DFT results

At the r2SCAN+D3(BJ) level, Hf2Zr2S3Se5 (space group Pm) shows a lattice parameter along the a axis of 6.448 Å, a lattice constant b of 3.724 Å and a lattice constant c of 12.16 Å.

According to r2SCAN, the point defect Cd_Sn in MoSn2 (space group I4/mcm) (site fraction 1/16) has a lattice parameter along the a axis of 6.803 Å, a lattice constant c of 5.407 Å, a mean dopant–neighbour distance over the 15 closest atoms of 3.295 Å and a relative change in volume per atom of 0.383 %.

As measured, CdSe (F-43m) has a = 6.04 Å (zincblende) and a density of 5.74 g/cm³ (zincblende, 300 K). At the PBEsol level, cubic CdSe (space group F-43m) shows a lattice parameter along the a axis of 6.090 Å, a ρ of 5.629 g cm⁻³, a nearest-neighbor distance averaged over all atoms of 2.637 Å and an average distance from Se to its 4 nearest neighbors of 2.637 Å.

According to PBEsol, CrPd6Ga (space group P4/mmm) has a lattice parameter along the a axis of 3.852 Å and a lattice constant c of 7.671 Å.

According to r2SCAN, the point defect Ba_Sr (next to 6 Au and 12 Pd) in Sr2Pd5Au5 (space group Pmmm) (site fraction 1/4) has a lattice parameter along the a axis of 4.464 Å, a lattice constant b of 5.578 Å, a lattice constant c of 9.710 Å, a mean dopant–neighbour distance over the 18 closest atoms of 3.471 Å and a relative change in volume per atom of 1.086 %.

At the r2SCAN level, the point defect W_Ta in Zr3Ta2C5 (space group C2/m) (site fraction 1/6) shows a lattice parameter along the a axis of 10.79 Å, a lattice constant b of 3.244 Å, a lattice constant c of 7.954 Å, a mean dopant–neighbour distance over the 6 closest atoms of 2.242 Å and a relative change in volume per atom of -0.604 %.

At the r2SCAN level, Cd substituting for Na in Rb2NaAsF6 (space group Fm-3m) (1 in 4) shows a lattice parameter along the a axis of 8.729 Å, a mean dopant–neighbour distance over the 6 closest atoms of 2.301 Å and a relative change in volume per atom of 3.551 %.

According to PBEsol, Al substituting for Ga in Sr2Ni9Ga (space group Cmmm) (1 in 4) has a lattice parameter along the a axis of 4.998 Å, a lattice constant b of 8.680 Å, a lattice constant c of 7.798 Å, a mean dopant–neighbour distance over the 8 closest atoms of 2.477 Å and a relative change in volume per atom of 0.061 %.

According to HSE06, Sb substituting for P (site 3 of 3) in Al7P3As4 (space group Cm) (16.7% Sb) has a lattice parameter along the a axis of 13.21 Å, a lattice constant b of 3.985 Å, a lattice constant c of 11.95 Å, a mean dopant–neighbour distance over the 4 closest atoms of 2.599 Å and a relative change in volume per atom of 2.630 %.

At the PBEsol level, the point defect Li_Ga (site 2 of 3) in Ba2PtPd3Ga4 (space group C222) (site fraction 1/12) shows a lattice parameter along the a axis of 6.292 Å, a lattice constant b of 6.284 Å, a lattice constant c of 10.40 Å, a mean dopant–neighbour distance over the 4 closest atoms of 2.676 Å and a relative change in volume per atom of 0.070 %.

According to r2SCAN, the point defect B_Si (4-fold site) in Ge2SiN4 (space group R3m) (site fraction 1/4) has a lattice parameter along the a axis of 5.660 Å, a lattice constant c of 13.90 Å, a mean dopant–neighbour distance over the 4 closest atoms of 1.731 Å and a relative change in volume per atom of -1.897 %.

According to r2SCAN, Ba2Pt4Ga3Sb (space group C222) has a lattice parameter along the a axis of 6.490 Å, a lattice constant b of 6.546 Å and a lattice constant c of 10.24 Å.

At the r2SCAN level, the point defect P_Sb in FrMnSb (space group P4/nmm) (site fraction 1/8) shows a lattice parameter along the a axis of 4.710 Å, a lattice constant c of 9.497 Å, a mean dopant–neighbour distance over the 4 closest atoms of 2.526 Å and a relative change in volume per atom of -2.182 %.

According to r2SCAN, the point defect Sn_Al (site 3 of 4) in Ca3YAl8 (space group P3m1) (site fraction 1/24) has a lattice parameter along the a axis of 5.655 Å, a lattice constant c of 9.118 Å, a mean dopant–neighbour distance over the 12 closest atoms of 3.108 Å and a relative change in volume per atom of 1.016 %.

According to PBEsol, Ho2CN2O2 (space group P-3m1) has a lattice parameter along the a axis of 3.683 Å and a lattice constant c of 8.093 Å.

According to r2SCAN+rVV10, Ge2Sb4Se3Te5 (space group Cm) has a lattice parameter along the a axis of 7.189 Å, a lattice constant b of 4.151 Å and a lattice constant c of 27.42 Å.

At the r2SCAN level, the point defect Pd_Au (5-fold site) in LaAu3In4 (space group P4/mmm) (site fraction 1/12) shows a lattice parameter along the a axis of 4.530 Å, a lattice constant c of 9.257 Å, a mean dopant–neighbour distance over the 5 closest atoms of 2.700 Å and a relative change in volume per atom of -0.379 %.

At the r2SCAN level, MgHfN2 (space group I4_1/amd) shows a lattice parameter along the a axis of 4.406 Å and a lattice constant c of 9.118 Å.

According to r2SCAN, the point defect Hf_Mo (next to 4 Mo and 4 Nb) in TaNb2Mo3 (space group Cmmm) (site fraction 1/12) has a lattice parameter along the a axis of 3.231 Å, a lattice constant b of 4.636 Å, a lattice constant c of 13.54 Å, a mean dopant–neighbour distance over the 8 closest atoms of 2.852 Å and a relative change in volume per atom of 1.417 %.

According to PBEsol, the point defect Gd_V in D022 VAl3 (site fraction 1/9) has a lattice parameter along the a axis of 3.776 Å, a lattice constant c of 8.376 Å, a mean dopant–neighbour distance over the 12 closest atoms of 2.850 Å and a relative change in volume per atom of 3.624 %.

At the r2SCAN level, WMoIr3Co3 (space group P-6m2) shows a lattice parameter along the a axis of 5.365 Å and a lattice constant c of 4.257 Å.

At the r2SCAN level, the point defect Pb_Tl in KTlTe5 (space group Cm) (site fraction 1/4) shows a lattice parameter along the a axis of 11.19 Å, a lattice constant b of 9.007 Å, a lattice constant c of 5.635 Å, a mean dopant–neighbour distance over the 9 closest atoms of 3.723 Å and a relative change in volume per atom of -1.005 %.

According to r2SCAN, Ta5VPt2 (space group P-4m2) has a lattice parameter along the a axis of 5.136 Å and a lattice constant c of 5.076 Å.

At the r2SCAN level, the point defect P_S (next to 2 Cd and 2 Hg) in Cd2HgZnS4 (space group P-4m2) (site fraction 1/16) shows a lattice parameter along the a axis of 4.034 Å, a lattice constant c of 11.80 Å, a mean dopant–neighbour distance over the 4 closest atoms of 2.480 Å and a relative change in volume per atom of -0.225 %.